Calculated properties

- low-density amorphous structure of InGaZnO4 at 4.75 grams per cubic centimetre, Ga atom (bonded to 4 O; 3.93 Å from the defect) at interstitial H (charge +1; as a hydroxyl; nearest metals Zn at 2.4 Å, In at 2.5 Å, Zn at 2.8 Å, Zn at 2.9 Å and Ga at 3.2 Å): DFT (r2SCAN) (remark: such values missed their lab check; a learned potential made the glass; includes a lasting rearrangement of the glass) quadrupole coupling C_Q of ⁷¹Ga 17.2 MHz, field-gradient asymmetry η 0.72
- clean CoSi2(111) surface with Si–Co–Si trilayer termination, Mg atom (bonded to 3 C, and to Co and Si of the surface) of intact adsorbed MgCp2, coverage 0.91 × 10¹⁴ cm⁻²: r2SCAN ΔSCF on r2SCAN+rVV10 geometries (remark: its lab check passed, but had no case like this; partly dissociated, with a bond stretched by over 18%; its calibration, in a metal, may not carry over) core-level Mg 2p3/2 binding energy (from the Fermi level, calibrated to one measured line) 50.55 eV
- Sn substitutionals on Si sites at the (011) TB in C54 TiSi2, 0.88 solute atoms per nm², with a the shortest axis and c the longest: PBEsol + Landauer transport (remark: the same calculation in r2SCAN missed its lab check on pure metals' clean boundaries; may not be converged) specific resistance added to the clean boundary's 0.032 fΩ m², specific resistance 0.815 fΩ m², mean electron reflection probability 33.3 %, Landauer conductance per area 0.4079 ×10¹⁵ S/m²
- otherwise clean Ge(001)-2×1, reaction GeH2* → GeH* + H* (decomposition of an adsorbed fragment; the group's H moves to a surface Ge atom that is two bonds from its site) bridging the two atoms of one dimer (Ge and Ge), 2.56 nm² cell: r2SCAN+rVV10 length of the new H-Ge bond in the product 1.54 Å